DFT results

Calculations on an O atom (bonded to 1 In, 1 Ga and 1 Zn; 3.55 Å from the defect) at an O vacancy holding one H (charge -1; as H on metal; the missing O was bonded to 1 In, 1 Ga and 2 Zn; nearest metals Zn at 1.9 Å, Zn at 2.1 Å, In at 2.7 Å, Ga at 2.7 Å and Zn at 3.1 Å) in amorphous InGaZnO4 with r²SCAN (remark: such values missed their lab check; a learned potential made the glass; metals trap two of the electrons, and in HSE06 such forms are almost never as stable as charge +1; the sign means little, as η is near 1) yield an electric quadrupole coupling constant C_Q of the O-17 nucleus of -4.63 MHz and a quadrupolar asymmetry parameter ηQ of 0.92.